DFT results

Crystal	Symmetry	System	Functional	E_vac − E_CBM [eV]
InAl2P3 (indium aluminum phosphide)	Cc	(010) surface, 11.9 Å film	HSE06	3.97
Ag2GeTe3 (010)	Cc	6.7 Å film	HSE06	4.48
Na3NbSe4	I-43m	(001) surface, 18.4 Å film	TASK	3.97
HfTi2SiC4	P3m1	(11-20) surface, 8.4 Å film	HISS	2.68